First-principles data

crystal & space group & system & method & remark & net spin moment of the cell [μB] & largest spin moment on one atom [μB] \\
\hline
Al6PAs3Sb2 & Pmm2 & neutral As vacancy (site 2 of 3), 24-atom cell & DFT-LDA & doubtful & 0.332 & 0.020 \\